First-principles data

Hf replacing Ca (Hf_Ca) in calcium beryllium germanide CaBe2Ge2 (space group P4/nmm, tetragonal) (1 in 8) was studied in PBEsol (remark: doubtful: it includes the strain energy of another functional's geometry), where its substitution energy equals 1.62 eV.
Within AM05, Te replacing I (Te_I) in a sheet of YCI (1 in 8) (remark: doubtful: it includes the strain energy of another functional's geometry) is found to have a substitution energy of 1.34 eV.
Within LDA, Si replacing Al (Si_Al) in ordered Sc0.5Al0.5N (space group R-3m, rhombohedral) (1 in 7) (remark: doubtful: it includes the strain energy of another functional's geometry) is found to have a substitution energy of 1.55 eV.
Cd replacing In (Cd_In) (next to 1 P and 3 Sb) in ordered InP0.5Sb0.5 (space group R3m, rhombohedral) (1 in 14) was studied in PBEsol, where its substitution energy equals 0.41 eV.
Within RPBE, Pb replacing In (Pb_In) in indium phosphide InP (1 in 27) (remark: doubtful: it includes the strain energy of another functional's geometry) is found to have a substitution energy of 1.27 eV.
Within PBE, Ba replacing Sr (Ba_Sr) in strontium palladium arsenide SrPd2As2 (space group I4/mmm, tetragonal) (1 in 5) is found to have a substitution energy of 0.09 eV.
Cl replacing Se (Cl_Se) (next to 2 Sn and 1 Ta) in TaSnS2Se2 (space group Pm, monoclinic) (1 in 8) was studied in PET-MAD-S 1.6 (machine-learned potential) (remark: doubtful: it includes the strain energy of another functional's geometry), where its substitution energy equals -1.04 eV.
Within PBEsol, N replacing Si (N_Si) in Sn3Ge2Si (space group P3m1, trigonal) (1 in 4) (remark: doubtful: it includes the strain energy of another functional's geometry) is found to have a substitution energy of 1.01 eV.
Within LDA, Sb replacing Te (Sb_Te) (next to 3 W) in ordered W0.5Mo0.5Te2 (space group P-6m2, hexagonal) (under +1% of biaxial strain in the (0001) plane, 1 in 16) (remark: doubtful: it includes the strain energy of another functional's geometry) is found to have a substitution energy of 1.10 eV.
Within MACE-MPA-0+D3(BJ) (machine-learned potential), P substituting for Se (next to 3 Mo) in WMoS2Se2 (space group P3m1) (1 in 8) is found to have a substitution energy of 1.04 eV.
Within MACE-MPA-0 (machine-learned potential), In replacing Ge (In_Ge) (site 2 of 2) in ordered Ge0.2Si0.8 (space group Cm, monoclinic) (1 in 6) is found to have a substitution energy of 1.04 eV.
Within PBEsol, Pb substituting for Ga in Co3GaSnS2 (space group R-3m) (1 in 4) is found to have a substitution energy of 0.67 eV.
Ga substituting for Sn in ThCoSn (space group P-62m) (1 in 9) was studied in r²SCAN, where its substitution energy equals -0.08 eV.
Fe replacing Ru (Fe_Ru) in RuCo3GeSi3 (space group R3, rhombohedral) (1 in 4) was studied in r²SCAN (remark: doubtful: it includes the strain energy of another functional's geometry), where its substitution energy equals 0.73 eV.
Within LDA, Se replacing As (Se_As) in InAl2P2As (space group P3m1, trigonal) (1 in 9) (remark: doubtful: it includes the strain energy of another functional's geometry) is found to have a substitution energy of 0.22 eV.
Sn replacing Ga (Sn_Ga) in gallium aluminum nitride GaAl2N3 (space group P3m1, trigonal) (1 in 4) was studied in PET-OMat-S (machine-learned potential), where its substitution energy equals 2.53 eV.
O replacing N (O_N) (next to 2 Nb and 4 Ta) in tantalum niobium nitride Ta2NbN3 (space group Amm2, orthorhombic) (1 in 15) was studied in MACE-MPA-0 (machine-learned potential), where its substitution energy equals -0.43 eV.
Within PBEsol, P substituting for Ge (site 3 of 5) in Sn3Si3CGe5 (space group P3m1) (1 in 15) is found to have a substitution energy of 0.52 eV.
Within PBE, Ga substituting for Si (next to 3 C) in Si5C4Ge (space group Cm) (1 in 15) is found to have a substitution energy of 0.52 eV.
Within r²SCAN, Ti replacing Mo (Ti_Mo) in lithium molybdenum carbide LiMoC2 (space group R-3m, rhombohedral) (1 in 7) (remark: doubtful: the cells may differ in a second way, such as a distortion that only some of them made, so their differences needn't come from the stated change) is found to have a substitution energy of -0.40 eV.
Within r2SCAN+rVV10, Bi replacing Mo (Bi_Mo) (site 1 of 3) in ordered W0.25Mo0.75S0.5Se1.5 (space group Cm, monoclinic) (1 in 6) (remark: doubtful: it includes the strain energy of another functional's geometry) is found to have a substitution energy of 5.56 eV.
S replacing N (S_N) (next to 3 Al and 3 Sc) in scandium indium aluminum nitride ScInAlN3 (space group P3m1, trigonal) (1 in 12) was studied in LDA, where its substitution energy equals 2.49 eV.
Within optB88-vdW, Mg replacing Li (Mg_Li) in LiHg3 intermetallic (space group P6_3/mmc, hexagonal) (under +1.2% of biaxial strain in the (0001) plane, 1 in 6) (remark: doubtful: it includes the strain energy of another functional's geometry) is found to have a substitution energy of 0.40 eV.
Within PET-OMAD-S+D3(BJ) (machine-learned potential), Sn substituting for Ga (site 1 of 3) in Cu4InGa3O8 (space group P2/m) (1 in 6) is found to have a substitution energy of 1.54 eV.
Ge replacing Si (Ge_Si) in MgSiTe3 (space group R3m, rhombohedral) (1 in 7) was studied in rVV10, where its substitution energy equals -0.34 eV.
B substituting for C (site 4 of 5) in SnSi4C5 (space group R3m) (1 in 15) was studied in SevenNet-l3i5 (machine-learned potential), where its substitution energy equals 1.29 eV.
Within PBEsol, Na replacing Ag (Na_Ag) in delafossite LuAgO2 (space group R-3m, rhombohedral) (1 in 7) is found to have a substitution energy of -1.82 eV.
Ge replacing P (Ge_P) (next to 2 Al and 2 Ga) in ordered Ga0.5Al0.5P0.375As0.625 (space group Pm, monoclinic) (1 in 6) was studied in revPBE (remark: doubtful: it includes the strain energy of another functional's geometry), where its substitution energy equals 1.69 eV.
Within PBE+D3, Pb replacing In (Pb_In) in β-InSe (1 in 16) (remark: doubtful: it includes the strain energy of another functional's geometry) is found to have a substitution energy of 1.10 eV.
Ta replacing Nb (Ta_Nb) in WNbSe2Te2 (space group P3m1, trigonal) (1 in 4) was studied in optB88-vdW (remark: doubtful: it includes the strain energy of another functional's geometry), where its substitution energy equals 0.31 eV.
Mo replacing W (Mo_W) in tungsten oxide WO3 (space group Im-3, cubic) (1 in 8) was studied in r²SCAN (remark: doubtful: it includes the strain energy of another functional's geometry), where its substitution energy equals 1.08 eV.
Within PBE+D3, Te substituting for I (site 1 of 2) in 4H-CdI2 (space group P63mc) (1 in 16) (remark: doubtful: it includes the strain energy of another functional's geometry) is found to have a substitution energy of 2.06 eV.